According to r²SCAN ΔSCF, a Zr atom (bonded to 6 O at 2.08 to 2.25 Å and 1 N at 2.72 Å; 1.9 Å from the defect's centre; 2.7 Å into the amorphous ZrO2 from the electrode's outer plane) at an O vacancy (2.0 Å into the amorphous ZrO2 from the electrode's outer plane) in a stack of amorphous ZrO2 layer between (001)-oriented TiN electrodes with an additional 5.2 oxygen atoms per square nanometre (remark: atoms' shifts narrowly missed their lab check; one small model of the interface; includes a wider rearrangement of the stack; atoms move off their sites; the defect has rebonded away from its first site; a final state screened by an electron from the metal, up to 1 eV under the poorly screened one; the oxide's binding energies are probably too high) has a Zr 3d binding energy relative to gas-phase ZrF4 (solid referenced to the Fermi level, gas to the vacuum level) of -8.96 eV.